Simulation summary

PET-OMat-S (machine-learned potential) predicts that the V₂NiSi₂ (001) surface [C2/m] (film thickness 7.6 Å) has an E_surf of 2.2 J/m^2.
HSE03 gives the PdTl₂Cl₆ (110) surface [Fm-3m] (film thickness 13.7 Å) an E_vac − E_CBM of 5.7 eV.